1. α-Al2O3 in R-3c, Mg on Al's site next to Y on Al's site, charge -1: r2SCAN meta-GGA (remark: such values missed their lab check) initial-state chemical shift of the oxygen 1s binding energy for one atom 3.1 Å from the centre of the defect, referenced to the perfect lattice -0.73 eV, initial-state chemical shift of the oxygen 1s binding energy for one atom 3.2 Å from the centre of the defect, referenced to the perfect lattice -0.95 eV, initial-state chemical shift of the oxygen 1s binding energy for one atom 3.4 Å from the centre of the defect, referenced to the perfect lattice -0.59 eV
2. monoclinic HfO2 in No. 14, Sc_Hf–Mg_Hf center, net charge -1 e: r2SCAN meta-GGA (remark: such values missed their lab check) initial-state O 1s core-level binding energy shift relative to the pristine crystal for an atom 3.0 Å from the defect center (higher value of 2 inequivalent site types at that distance) -0.22 eV, initial-state O 1s core-level binding-energy shift relative to the perfect crystal (single atom 3.1 Å from the defect center, lower value of the 2 inequivalent sites at that distance) -0.35 eV, initial-state O 1s core-level binding energy shift relative to the pristine crystal for an atom 3.1 Å from the defect center (higher value of 2 inequivalent site types at that distance) 2.19 eV, initial-state chemical shift of the oxygen 1s binding energy for one atom 3.2 Å from the centre of the defect, referenced to the perfect lattice -0.63 eV, initial-state chemical shift of the oxygen 1s binding energy for one atom 3.8 Å from the centre of the defect, referenced to the perfect lattice -0.25 eV, initial-state chemical shift of the oxygen 1s binding energy for one atom 3.9 Å from the centre of the defect, referenced to the perfect lattice -0.46 eV
3. hexagonal La2O3 in No. 164, Zr_La–N_O center, -2 charge state, on the 6-fold coordinated O site (O–La = 2.73 Å): r2SCAN meta-GGA (remark: such values missed their lab check) initial-state chemical shift of the O 1s binding energy with respect to the defect-free host, averaged over 2 atoms located 2.3 Å from the center of the defect -0.01 eV, initial-state chemical shift of the O 1s binding energy with respect to the defect-free host, averaged over 2 atoms located 3.3 Å from the center of the defect -0.26 eV, mean O 1s BE shift vs. defect-free bulk in the initial-state approximation (2 atoms 3.5 Å from the defect centre, lower-valued of 2 groups at this distance) -0.36 eV, initial-state O 1s core-level binding energy shift relative to the pristine crystal for an atom 3.5 Å from the defect center (higher value of 2 inequivalent site types at that distance) -0.25 eV, initial-state chemical shift of the oxygen 1s binding energy for one atom 3.6 Å from the centre of the defect, referenced to the perfect lattice -0.19 eV, initial-state chemical shift of the O 1s binding energy with respect to the defect-free host, averaged over 2 atoms located 4.3 Å from the center of the defect -0.18 eV
4. bixbyite In2O3 in Ia-3, Hf on In's site next to N on O's site, charge 0, on the In site with 6 O at 2.13 to 2.23 Å: r2SCAN meta-GGA (remark: such values missed their lab check) initial-state O 1s core-level binding-energy shift relative to the perfect crystal (single atom 2.3 Å from the defect center, lower value of the 2 inequivalent sites at that distance) -0.16 eV, initial-state O 1s core-level binding energy shift relative to the pristine crystal for an atom 2.3 Å from the defect center (higher value of 2 inequivalent site types at that distance) -0.10 eV, initial-state chemical shift of the oxygen 1s binding energy for one atom 2.5 Å from the centre of the defect, referenced to the perfect lattice 0.06 eV, initial-state chemical shift of the oxygen 1s binding energy for one atom 2.6 Å from the centre of the defect, referenced to the perfect lattice 0.05 eV, initial-state chemical shift of the oxygen 1s binding energy for one atom 3.0 Å from the centre of the defect, referenced to the perfect lattice 0.06 eV, initial-state chemical shift of the oxygen 1s binding energy for one atom 3.2 Å from the centre of the defect, referenced to the perfect lattice -0.19 eV
5. monoclinic ZrO2 in P21/c, Hf on Zr's site next to Y on Zr's site, charge -1: r2SCAN meta-GGA (remark: such values missed their lab check) initial-state chemical shift of the oxygen 1s binding energy for one atom 4.7 Å from the centre of the defect, referenced to the perfect lattice -0.27 eV
6. rhombohedral LaAlO3 in R-3c, Ca on La's site next to N on O's site, charge +2: r2SCAN meta-GGA (remark: such values missed their lab check) initial-state chemical shift of the O 1s binding energy with respect to the defect-free host, averaged over 2 atoms located 2.1 Å from the center of the defect 2.62 eV, initial-state chemical shift of the oxygen 1s binding energy for one atom 2.6 Å from the centre of the defect, referenced to the perfect lattice 0.30 eV, initial-state chemical shift of the oxygen 1s binding energy for one atom 3.2 Å from the centre of the defect, referenced to the perfect lattice 0.03 eV, initial-state chemical shift of the oxygen 1s binding energy for one atom 3.3 Å from the centre of the defect, referenced to the perfect lattice 0.05 eV, initial-state chemical shift of the O 1s binding energy with respect to the defect-free host, averaged over 2 atoms located 3.4 Å from the center of the defect 0.67 eV, mean O 1s BE shift vs. defect-free bulk in the initial-state approximation (2 atoms 3.6 Å from the defect centre, lower-valued of 2 groups at this distance) 0.12 eV